Computed values

a bilayer of α-In2Se3-type In2S3 (fourfold side up) on α-In2Se3-type In2S3 (fourfold side down) in AbBcA BaCcB stacking, at +4% biaxial strain, sites lettered from the bottom, anions in capitals; r2SCAN+rVV10 (remark: not checked against measurements); distance from the top atomic plane of the lower layer to the bottom atomic plane of the upper layer 2.886 angstrom; dipole potential step (upper vacuum relative to lower vacuum) -26.9 mV; interlayer shear mode frequency in the rigid-layer approximation 17.5 cm-1; rigid-layer breathing mode frequency 26.7 cm-1; average electrostatic potential at the top-layer atoms relative to the bottom-layer atoms -25.7 mV; bottom-to-top interlayer electron transfer Δn -0.19 ×10¹² cm⁻²
bilayer of GaSe-type GaInSe2 (Se-Ga-In-Se from the bottom) on SnSe2 in AbC AccA stacking, sites lettered from the bottom, anions in capitals, strained to a common lattice; r2SCAN+rVV10 (remark: not checked against measurements); distance from the top atomic plane of the lower layer to the bottom atomic plane of the upper layer 3.199 angstrom; dipole potential step (upper vacuum relative to lower vacuum) -196.9 mV; interlayer shear mode frequency in the rigid-layer approximation 13.8 cm-1; rigid-layer breathing mode frequency 25.2 cm-1; bottom-to-top interlayer electron transfer Δn -2.84 ×10¹² cm⁻²
bilayer of WSiGeN4 (N-Si-N-W-N-Ge-N from the bottom) on WSiGeN4 (N-Ge-N-W-N-Si-N from the bottom) in AbBcBbA BaAcAaB stacking, sites lettered from the bottom, anions in capitals; r2SCAN+rVV10 (remark: not checked against measurements); distance from the top atomic plane of the lower layer to the bottom atomic plane of the upper layer 2.855 angstrom; interlayer shear mode frequency in the rigid-layer approximation 21.8 cm-1; rigid-layer breathing mode frequency 29.0 cm-1
a parallel bilayer of GaSe-type InS on SnSe2 in AbC AbbA stacking, sites lettered from the bottom, anions in capitals, strained to a common lattice; r2SCAN+rVV10 (remark: not checked against measurements); distance from the top atomic plane of the lower layer to the bottom atomic plane of the upper layer 3.073 angstrom; dipole potential step (upper vacuum relative to lower vacuum) 6.4 mV; interlayer shear mode frequency in the rigid-layer approximation 14.9 cm-1; rigid-layer breathing mode frequency 25.5 cm-1; bottom-to-top interlayer electron transfer Δn -0.23 ×10¹² cm⁻²